DFT results

At the r²SCAN level, O3 Th1 Zn1 (#62) shows a volumetric mass density of 9.15 g/cm^3, a formation energy with respect to competing phases of 165 meV/atom and an energy of cohesion of 6.19 eV per atom.
At the r²SCAN level, Rh1 Ru1 V1 Zn1 (#216) shows a volumetric mass density of 10.05 g/cm^3, an energy of cohesion of 4.92 eV per atom and a total DOS at the Fermi energy of 0.125 per eV per atom.
According to r²SCAN, C1 Co1 Sc1 (#131) has a volumetric mass density of 4.93 g/cm^3, a formation energy with respect to competing phases of 42 meV/atom, an energy of cohesion of 5.84 eV per atom and a total DOS at the Fermi energy of 0.38 per eV per atom.
Measurements on Pt3 Si1 (C2/m) find a density of 17.56 g/cm³ (α, low-temperature, GePt3 type). At the r²SCAN level, Pt3 Si1 (#12) shows a volumetric mass density of 17.10 g/cm^3, a formation energy with respect to competing phases of 46 meV/atom, an energy of cohesion of 5.96 eV per atom and a total DOS at the Fermi energy of 0.16 per eV per atom.
In experiments on F6 Mo1 Na1 Rb2 (Fm-3m), the density is 4.13 g/cm³ (elpasolite, powder). At the r²SCAN level, F6 Mo1 Na1 Rb2 (#225) shows a volumetric mass density of 4.21 g/cm^3, a formation energy with respect to competing phases of -52 meV/atom and an energy of cohesion of 4.29 eV per atom.
Experiment gives B1 Li1 O2 (P21/c) a density of 2.18 g/cm³. At the r²SCAN level, B1 Li1 O2 (#14) shows a volumetric mass density of 2.24 g/cm^3, a formation energy with respect to competing phases of 16 meV/atom and an energy of cohesion of 5.91 eV per atom.
According to r²SCAN+rVV10, chalcopyrite ZnSiSb2 has a volumetric mass density of 5.16 g/cm^3, a formation energy with respect to competing phases of 40 meV/atom and an energy of cohesion of 3.02 eV per atom.
At the r²SCAN+rVV10 level, Bi1 F1 Te1 (#166) shows a volumetric mass density of 7.43 g/cm^3, a formation energy with respect to competing phases of 83 meV/atom and an energy of cohesion of 3.23 eV per atom.